DFT results

At the LAK on r2SCAN geometries level, an O atom (bonded to 2 In and 2 Ga; 3.58 Å from the defect) at interstitial H (charge -1; as a hydroxyl; nearest metals Ga at 2.4 Å, Zn at 2.8 Å, In at 2.9 Å, Ga at 3.0 Å and Ga at 3.2 Å) in InGaZnO$_{4}$ (amorphous, low density, 5.24 g/cm³) (remark: such values missed their lab check; a learned potential made the glass; it may ionize in a larger cell; metals trap two of the electrons, and in HSE06 such forms are almost never as stable as charge +1; includes a lasting rearrangement of the glass) shows a ¹⁷O C_Q of -1.88 MHz. At the r2SCAN with semicore states level, an O atom (bonded to 1 In and 2 Ga at 1.85 to 2.15 Å) in amorphous In-Ga-Zn-O (In:Ga:Zn = 2:2:1) (pristine structure from quench run 5) (remark: such values missed their lab check; a learned potential made the glass) shows a ¹⁷O C_Q of 5.47 MHz. According to HSE06 on r2SCAN geometries, an O atom (bonded to 2 In and 1 Ga at 1.83 to 2.16 Å) in amorphous InGaO_x (In/Ga = 1/1) (pristine structure from quench run 2) (remark: such values missed their lab check; a learned potential made the glass) has a ¹⁷O C_Q of -2.77 MHz. According to LAK on r2SCAN geometries, an O atom (bonded to 3 Ga at 1.86 to 1.92 Å) in amorphous Ga2O3 (defect-free, quenched sample 1) (remark: such values missed their lab check; a learned potential made the glass) has a ¹⁷O C_Q of 4.55 MHz. At the DFT (r2SCAN) level, an O atom (bonded to 3 In; 3.95 Å from the defect) at interstitial H (charge -1; as H on metal; nearest metals Ga at 1.5 Å, Ga at 2.6 Å, Ga at 2.9 Å, In at 2.9 Å and In at 3.3 Å) in amorphous InGaO_x (In/Ga = 2/1) (remark: such values missed their lab check; a learned potential made the glass; usually not the lowest form at this charge; includes a lasting rearrangement of the glass) shows a ¹⁷O C_Q of 5.06 MHz and an electric-field-gradient (EFG) asymmetry η of 0.88. According to HSE06 on r2SCAN geometries, an O atom (neighbours Ga at 1.81 Å (which has 4 O), Ga at 1.83 Å (4 O), In at 2.41 Å (5 O); 3.91 Å from the defect) at an O vacancy holding two H (charge 0; as two H on metals; the missing O was bonded to 2 In, 1 Ga and 1 Zn; nearest metals In at 1.8 Å, Ga at 2.1 Å, Zn at 2.4 Å, In at 2.4 Å and In at 3.4 Å) in amorphous In-Ga-Zn-O (In:Ga:Zn = 2:3:1) (remark: such values missed their lab check; a learned potential made the glass) has a ¹⁷O C_Q of 5.12 MHz and an electric-field-gradient (EFG) asymmetry η of 0.65. At the LAK on r2SCAN geometries level, an O atom (bonded to 3 In and 1 Zn; to 2 In and 1 Zn without the defect; 2.93 Å from the defect) at interstitial H (charge -1; as H on metal; nearest metals Ga at 1.6 Å, Zn at 2.1 Å, In at 3.1 Å, Zn at 3.2 Å and In at 3.3 Å) in amorphous In-Ga-Zn-O (In:Ga:Zn = 3:1:2) (remark: such values missed their lab check; a learned potential made the glass; usually not the lowest form at this charge; includes a lasting rearrangement of the glass) shows a ¹⁷O C_Q of -2.59 MHz. At the LAK on r2SCAN geometries level, an O atom (bonded to 1 In and 3 Zn; 2.64 Å from the defect) at an O vacancy holding two H (charge +2; as one H on metal and a hydroxyl; the missing O was bonded to 2 In and 2 Zn; nearest metals In at 2.0 Å, Zn at 2.5 Å, In at 2.8 Å, Zn at 3.1 Å and Zn at 3.5 Å) in amorphous In-Ga-Zn oxide (In:Ga:Zn = 1:1:2) (remark: such values missed their lab check; a learned potential made the glass) shows a ¹⁷O C_Q of 2.48 MHz. At the HSE06 on r2SCAN geometries level, an O atom (bonded to 1 In and 2 Zn; 3.97 Å from the defect) at an O vacancy holding one H (charge +1; as H on metal; the missing O was bonded to 3 In and 1 Zn; nearest metals Zn at 2.2 Å, In at 2.2 Å, In at 2.3 Å, In at 2.3 Å and Zn at 3.4 Å) in amorphous In-Zn oxide (In:Zn = 2:1) (remark: such values missed their lab check; a learned potential made the glass) shows a ¹⁷O C_Q of 4.16 MHz. According to HSE06 on r2SCAN geometries, an O atom (bonded to 2 In and 2 Zn; 3.26 Å from the defect) at an O vacancy holding two H (charge 0; as two H on metals; the missing O was bonded to 2 In and 1 Ga; nearest metals Ga at 1.8 Å, In at 2.1 Å, Zn at 3.0 Å, In at 3.2 Å and Zn at 3.4 Å) in amorphous In-Ga-Zn-O (In:Ga:Zn = 5:1:6) (remark: such values missed their lab check; a learned potential made the glass; includes a lasting rearrangement of the glass) has a ¹⁷O C_Q of 5.07 MHz. At the DFT (r2SCAN) level, an O atom (bonded to 1 In, 1 Ga and 1 Zn; 3.58 Å from the defect) at an O vacancy holding one H (charge -1; as H on metal; the missing O was bonded to 2 In, 1 Ga and 1 Zn; nearest metals Ga at 1.8 Å, In at 1.9 Å, Zn at 2.6 Å, In at 3.0 Å and Ga at 3.6 Å) in amorphous In-Ga-Zn-O (In:Ga:Zn = 1:3:2) (remark: such values missed their lab check; a learned potential made the glass; it may ionize in a larger cell; metals trap two of the electrons, and in HSE06 such forms are almost never as stable as charge +1) shows a ¹⁷O C_Q of 5.27 MHz and an electric-field-gradient (EFG) asymmetry η of 0.46. At the HSE06 on r2SCAN geometries level, an O atom (bonded to 1 In, 1 Ga and 1 Zn; 3.58 Å from the defect) at an O vacancy (charge 0; the missing O was bonded to 2 In and 2 Zn; nearest metals In at 1.7 Å, In at 2.2 Å, Zn at 2.2 Å, Zn at 2.6 Å and In at 3.4 Å) in amorphous In-Ga-Zn-O (In:Ga:Zn = 4:2:3) (remark: such values missed their lab check; a learned potential made the glass) shows a ¹⁷O C_Q of 5.24 MHz. At the HSE06 on r2SCAN geometries level, an O atom (bonded to 2 In and 1 Zn; to 3 In and 1 Zn without the defect; 1.48 Å from the defect) at interstitial H (charge -1; as a hydroxyl; nearest metals In at 2.4 Å, Zn at 2.6 Å, In at 2.8 Å, In at 2.8 Å and In at 3.1 Å) in amorphous In-Ga-Zn-O (In:Ga:Zn = 4:1:1) (remark: such values missed their lab check; a learned potential made the glass; metals trap two of the electrons, and in HSE06 such forms are almost never as stable as charge +1; includes a lasting rearrangement of the glass) shows a ¹⁷O C_Q of 2.67 MHz. According to DFT (r2SCAN), an O atom (bonded to 2 In and 1 Ga at 1.86 to 2.19 Å) in amorphous InGaO_x (In/Ga = 1/2) (pristine structure from quench run 1) (remark: such values missed their lab check; a learned potential made the glass) has a ¹⁷O C_Q of 4.16 MHz and an electric-field-gradient (EFG) asymmetry η of 0.43. According to DFT (r2SCAN), an O atom (bonded to 1 In and 3 Zn; 3.15 Å from the defect) at interstitial H (charge -1; as a hydroxyl; nearest metals Zn at 2.4 Å, Zn at 2.5 Å, Zn at 2.5 Å, Zn at 2.5 Å and Zn at 2.6 Å) in amorphous InZnO_x (In/Zn = 1/5) (remark: such values missed their lab check; a learned potential made the glass; it may ionize in a larger cell; metals trap two of the electrons, and in HSE06 such forms are almost never as stable as charge +1) has a ¹⁷O C_Q of -1.79 MHz and an electric-field-gradient (EFG) asymmetry η of 0.60. At the LAK on r2SCAN geometries level, an O atom (bonded to 3 In; 3.39 Å from the defect) at an O vacancy (charge +2; the missing O was bonded to 4 In; nearest metals In at 2.1 Å, In at 2.4 Å, In at 2.6 Å, In at 2.6 Å and Zn at 3.4 Å) in amorphous In-Ga-Zn-O (In:Ga:Zn = 10:1:1) (remark: such values missed their lab check; a learned potential made the glass) shows a ¹⁷O C_Q of 4.13 MHz.